When InGaSSe (P3m1, no. 156) (+3% biaxial strain in the (0001) plane) is calculated with HSE06@PBE (remark: doubtful: a single step from semilocal orbitals may not be sound here), the theoretical lowest direct bandgap is 0.776 eV.